We ran r2SCAN on CaLaRh₂Al (space group Imm2, orthorhombic) and found that its mean atomic volume is 21 Å³ per atom.
When SrLaTcN₄ (space group P2₁/m, monoclinic) is calculated with r2SCAN, the mean atomic volume is 17 Å³ per atom.